Computed values

When ScRhAl2 (Pnma, No. 62) is calculated with r2SCAN meta-GGA, the ⟨V_Bader⟩(Sc) is 11.7 Å3, the ⟨V_Bader⟩(Rh) is 33.6 Å3 and the ⟨V_Bader⟩(Al) is 11.3 Å3.
When K3PuV2O8 (C2/m, No. 12) is calculated with r²SCAN+U, the ⟨V_Bader⟩(K) is 19.8 Å3, the ⟨V_Bader⟩(Pu) is 18.9 Å3, the ⟨V_Bader⟩(V) is 7.6 Å3 and the ⟨V_Bader⟩(O) is 17.6 Å3.